{"compound": "InCuSeS", "space_group": "I212121", "method": "derived from HSE06, and from the study of doping limits (r2SCAN, against HSE06's band edges)", "width of the Fermi-level window between the doping limits [eV]": 1.36}
{"compound": "AgYTe2", "space_group": "P-421m", "method": "derived from HSE06, and from the study of doping limits (r2SCAN+rVV10, against HSE06's band edges)", "width of the Fermi-level window between the doping limits [eV]": 0.98}
{"compound": "Zn2SiSe4", "space_group": "I-4", "method": "derived from HSE06, and from the study of doping limits (r2SCAN+rVV10, against HSE06's band edges)", "width of the Fermi-level window between the doping limits [eV]": 1.72}
{"compound": "NaMg2GaTe4", "space_group": "Pmn21", "method": "derived from HSE06, and from the study of doping limits (r2SCAN+rVV10, against HSE06's band edges)", "width of the Fermi-level window between the doping limits [eV]": 0.83}
{"compound": "InBeMgLiTe4", "space_group": "I-4", "method": "derived from HSE06, and from the study of doping limits (r2SCAN+rVV10, against HSE06's band edges)", "width of the Fermi-level window between the doping limits [eV]": 0.84}
{"compound": "CdAg2SiS4", "space_group": "I-4", "method": "derived from HSE06, and from the study of doping limits (r2SCAN, against HSE06's band edges)", "width of the Fermi-level window between the doping limits [eV]": 1.15}
{"compound": "CdLi6Ge3Te2Se4S4", "space_group": "P1", "method": "derived from HSE06, and from the study of doping limits (r2SCAN, against HSE06's band edges)", "width of the Fermi-level window between the doping limits [eV]": 0.54}
{"compound": "AlIn2P3", "space_group": "I-4m2", "method": "derived from HSE06, and from the study of doping limits (r2SCAN, against HSE06's band edges)", "width of the Fermi-level window between the doping limits [eV]": 2.62}